First-principles data

| formula | symmetry | functional | bulk modulus [GPa] |
|---|---|---|---|
| Mn2Pd2ZnAl | P4/mmm | r²SCAN | 128 |